DFT results

1. vapor-phase conversion of TaCl5 and GeH4 into TaHCl4 and GeH3Cl by exchange of ligands: transition-state theory with Eckart tunneling on ωB97M-V//ωB97X-D3(BJ) (remark: not checked against measurements) common logarithm of the limiting high-pressure reaction probability per collision at 100 °C -16.2, common logarithm of the limiting high-pressure reaction probability per collision at 200 °C -13.5, common logarithm of the limiting high-pressure reaction probability per collision at 300 °C -11.8, common logarithm of the limiting high-pressure reaction probability per collision at 400 °C -10.5
2. w-aluminum nitride, pair made of a hafnium substitutional on aluminum and a germanium substitutional on aluminum (HfAl–GeAl), charge +1, spin 1/2, about C1 symmetry, nucleus: N with 2 Al at 1.87 to 1.88 Å, 1 Ge at 1.94 Å and 1 Hf at 2.05 Å, 1.94 Å from the atom with the most spin: PBEsol on HSE06 geometries (remark: this charge is never the stable one) ¹⁴N Fermi contact hyperfine constant 35.8 MHz, nitrogen-14 anisotropic hyperfine parameter (A∥ − a)/2 4.93 MHz, local spin population from Voronoi analysis 0.110 electrons
3. aqueous [Ag(C5H7O2)(OH)]⁻, linear, singlet, ligand bound by 1 C; ligand, in any protonation state: acetylacetonate: B3LYP-D4/C-PCM with no outer waters r(O–H) for the most positive H 0.969 Å, vibrational zero-point energy 319.1 kJ mol⁻¹, coordination number of Ag 2
4. interstitial O atom close to the interface between SiO2 and 4H-SiC(1-100), host a-SiO2, depth from interface 2: 0.1 Å, bonded neighbors: 3 Si at q = +2, 2 Si at q = -2: TASK (remark: one site in one model; its rebonding leaves an atom further out short of a bond; its depth differs with its charge; the same calculation in HSE06 missed its lab check) trap energy ET − EV for the 0/-2 transition, with EV of 4H-SiC 2.52 eV
5. cubic Si (silicon) [Fd-3m, no. 227], sulfur replacing silicon at the Shockley partial of 90° character, Burgers vector 1/6⟨112⟩, line along ⟨110⟩, glide plane (111), core structure: glide set, with the double-period reconstruction, one defect per 15.4 Å of line: HSE06 on r2SCAN geometries (remark: not checked against measurements) lowest-formation-energy charge state in the dislocation core, EF at midgap 0.00 e, most stable charge state in the bulk with the Fermi level at mid-gap 1 e, Fermi level above the bulk VBM at which the defect at the core changes between charge states +2 and 0 0.14 eV, charge transition level ε(+2/+1) in the bulk, relative to the VBM 0.55 eV, charge transition level ε(+1/0) in the bulk, relative to the VBM 0.92 eV
6. the reaction SiH4* → SiH3* + H* on Si-terminated NbSi2(10-12) precovered with 16.3 F per nm², 1.53 nm² cell: harmonic transition-state theory on r2SCAN+rVV10//rev-vdW-DF2 (remark: the same calculation in rev-vdW-DF2 missed its lab check on clean surfaces' barriers; the surface itself rearranges; it may split as it lands; the layer has a lower arrangement that the search missed; the layer rearranges into a higher form than its reference, and a lower one may exist; may include a further rebuilding of the surface) log10(kf/s⁻¹) at 200 °C -5.4, log10(kf/s⁻¹) at 300 °C -2.6, log10(kf/s⁻¹) at 400 °C -0.6
7. bilayer of SnSSe (Se-Sn-S from the bottom) on GaSe in AbbA AbC stacking, stacking listed bottom to top, anions in uppercase, layers strained to a common in-plane lattice constant: optB86b-vdW (remark: not checked against measurements) ΔV (top vacuum − bottom vacuum) -404.1 mV
8. monoclinic zirconia [P21/c, no. 14], pair made of a scandium substitutional on zirconium and a carbon substitutional on oxygen (ScZr–CO), charge 0, spin 1/2, on the O site with 3 Zr at a mean 2.09 Å, about C1 symmetry, nucleus: O with 4 Zr at 2.12 to 2.30 Å, 2.64 Å from the atom with the most spin: DD-PBE0 on HSE06 geometries (remark: this charge is never the stable one) ¹⁷O A_iso -19.2 MHz, A_dip(¹⁷O) (A∥ = A_iso + 2A_dip) -4.91 MHz, ¹⁷O NQCC -0.79 MHz, local spin population from Voronoi analysis 0.037 electrons
9. α-cristobalite SiO2(101) surface with 4.9 single silanols/nm², etch step (*O)3Si(NH2) + HF(g) + H2O(g) → (*O)3SiF + H2O(g) + NH3(g) (HF replacing NH2, with H2O as the proton's relay), simulation box with 1.63 nm² in-plane area: RPBE//r2SCAN+rVV10 (remark: r2SCAN+rVV10 missed its lab check on barriers; a higher saddle may lie on the way) overall activation barrier including desorption (largest uphill energy difference from any state to a later one) 0.94 eV
10. reaction ZrCp2Cl2* + AlH3* → ZrCp2Cl* + AlH3Cl* on Al-terminated D023-ZrAl3(110): r2SCAN+rVV10//rev-vdW-DF2 (remark: this method puts whole depositions too far uphill) energy of reaction with all species adsorbed separately -0.14 eV
11. Ga on Ta's site in amorphous Ta50Si20N30, mean over sites: r2SCAN meta-GGA (remark: a learned potential made the glass) atoms-in-molecules (AIM) charge on Ga 0.39 e, atoms-in-molecules (AIM) volume of Ga 13.8 Å3, on-site magnetic moment of Ga 0 μB, shortest Ga–X distance (X = any atom) 2.07 Å
12. 4H-SiC(0001) (H-covered, one H atop each uppermost Si), recoil ejection of C from the surface, θ = 25° from the outward normal, φ random over open azimuths, C with 4 C-Si surface bonds sitting 2.10 Å beneath the highest atom, 0.98 nm² cell, T = 0 K: r2SCAN molecular dynamics (remark: not checked against measurements; it probably has to squeeze past another atom; from the kinematics of one elastic head-on hit from behind, so not a sputtering threshold) lowest helium-ion bombardment energy capable of producing the threshold recoil 25.6 eV, lowest neon-ion bombardment energy capable of producing the threshold recoil 20.5 eV, lowest argon-ion bombardment energy capable of producing the threshold recoil 27.0 eV, lowest krypton-ion bombardment energy capable of producing the threshold recoil 43.7 eV, lowest xenon-ion bombardment energy capable of producing the threshold recoil 62.4 eV, knock-on threshold (incident electron energy) 96.0 keV